Calculated properties

compound	space group	system	theory	result
Ni2Co5Si2Ge2	P3m1	+2% uniaxial strain along [11-20]	GGA-PBEsol	lattice parameter a 3.835 angstrom; c-axis length 9.700 angstrom; ρ 8.120 g/cm3; average nearest-neighbor distance ⟨dNN⟩ 2.301 angstrom; min. Si–1NN distance 2.225 angstrom; d_max from Si to its first coordination shell 2.658 angstrom
Mg2ZrSnO6	R3	-	r²SCAN	lattice parameter a 5.260 angstrom; c-axis length 14.18 angstrom; ρ 5.200 g/cm3; average nearest-neighbor distance ⟨dNN⟩ 2.040 angstrom